Computed values

| compound | functional | minimum adatom–Co distance in the ground-state adsorption geometry [angstrom] | vertical adatom height in the most favourable adsorption site, referenced to the clean surface's outermost atom [angstrom] | atoms-in-molecules (AIM) charge at the lowest-energy site [e] | absolute value of the Hirshfeld-projected spin moment on the adatom, most stable site [μ_B] | ΔE_hcp-fcc [eV] |
|---|---|---|---|---|---|---|
| single antimony atom on the (0001) face of cobalt | RPBE | 2.55 | 2.09 | 0.08 | 0.13 | -0.009 |